## Mo2RhAl [P4/mmm], on the lattice of Mo2RhCo
DFT-PBEsol results
elastic stiffness constant C13: 287.1 GPa
elastic stiffness constant C33: 360.0 GPa
elastic stiffness constant C44: 209.6 GPa
ν (Hill average): 0.339
longitudinal wave velocity of the polycrystalline aggregate: 6.981 km s⁻¹
transverse elastic wave velocity in the polycrystal: 3.446 km s⁻¹

## GeH₄ [I4̄3m, #217]
HSE06+BSE results
E_b^exc of the direct-exciton ground state: 1.576 eV
energy of the lowest optically active exciton: 6.022 eV
lowest photon energy hν with α ≥ 10 μm⁻¹: 5.771 eV
power reflection coefficient at 589 nm: 7.069 %
real refractive index (589 nm): 1.724

## La4Tl3 [R-3]
DFT-PBEsol results
remark: without LO-TO splitting
maximum zone-center phonon frequency (no LO-TO splitting): 113 cm^-1

## Hf₂CoNiSi₄ [Pm, #6]
DFT-HSE06 results
DOS within ~0.2 eV of E_F: 0.273 states/eV per atom

## CuAl₆ [C2/m, #12]
DFT-HSE06 results
DOS within ~0.2 eV of E_F: 0.274 states/eV per atom

## InAl₂B₂As₅ [P1, #1], P1-ordered, unlike-pair fraction 63%
DFT-r2SCAN results
ΔH_f: -0.20 eV per atom

## corundum-type Mg₄Ta₂O₉, external pressure of 6 GPa
DFT-HSE06 results
computed bandgap energy: 5.99 eV

## LaPt2Ga2 [P4/nmm]
PET-OMAD-S (machine-learned potential) results
average volume per atom: 19.0 Å3/atom